Computed values

harmonic transition-state theory on optB88-vdW//rev-vdW-DF2 run on cyclo[C(CH3)CH2CH2CH2CH2]* + * → cyclo[C(CH3)CH2CH2CH2CH]* + H* over Ir(211) (remark: the same calculation in rev-vdW-DF2 missed its lab check on barriers) finished: log10 k_fwd (s⁻¹) at 200 °C = 12.3, log10 k_fwd (s⁻¹) at 300 °C = 12.4, log10 k_fwd (s⁻¹) at 400 °C = 12.5, lg(k_rev/s⁻¹) at 300 °C, site-normalised, unit coverages = 3.7